Simulation summary

Task: estimate the DFT (PBEsol) result for K2NiF4-type Ca2GeO4 (biaxial ε∥ = -0.75%, (100) plane).
Answer: hole mass (harmonic mean over directions) 1.210 m_e, median energy of the optical transitions 8.996 eV, energy relative to the unstrained cell 1.552 meV/atom and mean in-plane stress, positive in tension -2.522 GPa